DFT results

When half-Heusler HfCoSb is calculated with r²SCAN, the magnetic moment is 0.00 μB/atom.

We ran a learned potential, on a structure that the potential relaxed and DFT didn't on BaYGaTaN3 (P21/m) and found that its volume by a learned potential, on a structure that it relaxed and DFT didn't is 17.55 Å³ per atom, its formation energy by a learned potential, on a structure that it relaxed and DFT didn't is -1.253 eV per atom and its energy above rivals by a learned potential, on a structure that it relaxed and DFT didn't is 50 meV per atom.